PET-OMat-S (machine-learned potential) run on Al2Ga5InAs8 (space group R3m), Pb-for-Al substitution (Pb(Al)) (site 1 of 2), 1-in-6 replacement finished: substitution energy = 1.67 eV
hybrid DFT (HSE06) run on HgCd7S6Te2 (space group P3m1), P-for-S substitution (P(S)) (site 1 of 6), 1-in-18 replacement (remark: doubtful: it includes the strain energy of another functional's geometry) finished: substitution energy = 2.48 eV
AM05 run on KNaCuAs (space group P21/m), Cd substituting for Cu, 1 in 8 (remark: doubtful: it includes the strain energy of another functional's geometry) finished: substitution energy = 0.56 eV
hybrid DFT (HSE06) run on Cu4PtNb (space group F-43m), Zn-for-Cu substitution (Zn(Cu)), 1-in-16 replacement finished: substitution energy = -0.26 eV